YIr3B2 (P6/mmm, hexagonal), r2SCAN structure by r2SCAN + SOC + Boltzmann transport with a constant mean free path (remark: the same calculation in r2SCAN missed its lab check; so anisotropic that a polycrystal's value can lie far from the mean) => ordinary Hall coefficient R0 at 295 K in a weak field parallel to a (negative for electron-like carriers) 1.50 ×10⁻¹⁰ m³/C, ordinary Hall resistivity per unit field ρH/B at 295 K for weak B along c (negative for electron-like conduction) -0.772 ×10⁻¹⁰ m³/C, ordinary Hall effect (OHE) coefficient averaged over orientations at 295 K (weak field, negative for electrons) 0.744 ×10⁻¹⁰ m³/C